Compound	Symmetry	Method	Work function Φ [eV]
orthorhombic Al2Mg5Ba(130)	Immm	DFT (r2SCAN)	3.4
stannite-type SnHgCu2Te4(102)	-	r2SCAN+rVV10	5.1
orthorhombic RhTiSi(210)	Pnma	DFT (r2SCAN)	4.6
orthorhombic Al3Fe3Mn2(010)	Immm	DFT (r2SCAN)	4.4